At the DFT-LDA level, NbMoS4 in P-6m2 (+3% biaxial strain in the (0001) plane) shows a volume of 18.4 Å³ per atom. According to DFT (PBEsol), SrSc2ZrO6 in R32 has a volume of 12.5 Å³ per atom.